Calculated properties

Crystal  Symmetry  System  Theory  Ionization potential (IP) [eV]
cubic LiZrRhPb  F$\bar{4}$3m  (110)-oriented surface, 11.5 Å thick  HSE06  3.26
monoclinic ordered In$_{0.5}$Ga$_{1.5}$NAs  Cm  (010)-oriented surface, 7.2 Å thick  LDA  5.00
MgCdS2  -  (010) film, about 13 Å thick, with Zn for the outermost Mg  MS1  5.40
tetragonal RbScO$_2$  I$\bar{4}$2d  (110)-oriented surface, 8.4 Å thick  r2SCAN  4.42
Si3C2Ge  Pmn21  (100) surface, 7.8 Å film  LDA  5.00
trigonal Ti$_2$SnO$_6$  P$\bar{3}$1m  (10$\bar{1}$0)-oriented surface, 13.0 Å thick  HISS+SOC  8.25
tetragonal LaAgF$_4$  P4/mmm  (101)-oriented surface, 6.6 Å thick  r2SCAN  6.28
BeZnS2  Pna21  (100) surface, 12.4 Å film  PBEsol  6.19